DFT results

Crystal & System & Functional & Remark & Result \\
\hline
MoCl$_4$* → MoCl$_3$* + Cl* on Si-terminated tetragonal MoSi$_2$(112) with 16.9 preadsorbed Si atoms/nm² & 1.24 nm² surface supercell & rev-vdW-DF2 & this method missed its lab check on clean surfaces' barriers; the surface itself rearranges; the layer rearranges into a lower form than its reference; the layer has a lower arrangement that the search missed; counts from the reactant's rearranged layer; the barrier may be too low, as DFT didn't follow the whole path & activation energy from the adsorbed reactant 0.27 eV \\
reaction Ru(C2H5)Cp(CO)2* → Ru(C2H5)Cp(CO)* + CO* on Ru(10-15) precovered with 8.9 CO per nm² & 1.69 nm² surface supercell & optB88-vdW//rev-vdW-DF2 & the same calculation in rev-vdW-DF2 missed its lab check on clean surfaces' barriers & activation energy from the adsorbed reactant 0.66 eV \\
Si$_2$H$_6$* → 2 SiH$_3$* step on the Si-terminated NiSi$_2$(111) surface at a precoverage of 1.7 PF$_3$ per nm² & 1.15 nm² surface supercell & rev-vdW-DF2 & this method missed its lab check on clean surfaces' barriers; only an estimate, as no saddle converged & activation energy from the adsorbed reactant 0.75 eV; transition-state energy relative to the gas-phase reactant 0.33 eV; change in apparent activation energy relative to the clean surface, both measured from the gas phase -0.14 eV \\
the reaction Ti(CH3CH(CH2)CH3)CpCl2* → Ti(CH3C(CH2)CH3)CpCl2* + H* on Al-terminated γ-TiAl(110) & - & r²SCAN+rVV10//rev-vdW-DF2 & the same calculation in rev-vdW-DF2 missed its lab check; the energy of spin polarization is rev-vdW-DF2's; the barrier may be far too high, as the path may not begin at the reactant's lowest pose; the slab's lower magnetic state isn't used; further bonds break past the saddle & activation energy from the adsorbed reactant 0.70 eV \\